Calculated properties

Q: What does HSE give for a complex of Ga-site Ca and Li in an interstitial position in monoclinic Ga2O3 (+1 charge state, spin-1/2, at the Ga site with 6 O neighbors at an average distance of 2.00 Å, near-C1 symmetry)?
A: The spin population summed over all Ca atoms is 0.00 electrons, the spin population summed over all Ga atoms is -0.01 electrons, the spin population summed over all Li atoms is 0.00 electrons and the spin population summed over all O atoms is 1.02 electrons.